Calculated properties

initially bare TiN(100), then modified (N replaced by 3 F: 1.4 per nm²), recoil ejection of F from the surface, kick along the outward normal to the F atom, which has 5 F-Ti bonds to the surface and lies 2.01 Å below the highest atom, 0.71 nm² cell at 0 K / r2SCAN / mean F–Ti anchoring bond length, pre-kick: 2.29 angstrom / QTAIM charge of the kicked F atom prior to the kick: -0.86 e / average Bader charge on the bonded Ti neighbours prior to recoil: 1.83 e